Co4 Ni1 Si10 in I4/mmm by r2SCAN => E_f -0.4 eV/atom
MgRh2Zn2 in P4/mbm by r2SCAN => E_f -0.4 eV/atom
La3Y5ScGa6 in F222 by r2SCAN => E_f -0.5 eV/atom
Ag3 La1 Zn2 in P63/mmc by optPBE-vdW (remark: doubtful: it includes the strain energy of another functional's geometry) => E_f -0.2 eV/atom
Al4 Fe1 Mn1 in P4/mmm by PBEsol => E_f -0.3 eV/atom
Ag1 Mg4 Pd1 Pt2 in R-3m by HSE06 (remark: doubtful: it includes the strain energy of another functional's geometry) => E_f -0.8 eV/atom
HfTa2SiGe in Pmc21 by AM05 (remark: doubtful: it includes the strain energy of another functional's geometry) => E_f -0.6 eV/atom
lutetium cobaltite perovskite in Pnma by r2SCAN => E_f -2.6 eV/atom